Calculated properties

Formula  Space group  Case  Method  Result
Fe2GaAs  P21  -  PBE  density of states within about 0.2 eV of the Fermi level 1.020 states/eV per atom
dinickel germanide(11-20) surface  #194  6.0 Å thin film  PBEsol  mean distance to the nearest neighbour 2.383 Å; distance between the film's outermost nuclei 4.344 Å; shortest distance between two atoms 2.327 Å